Simulation summary

We ran DFT (PBEsol) on BaLa2Pt (space group R-3m) and found that its ΔE_f is -0.49 eV atom⁻¹.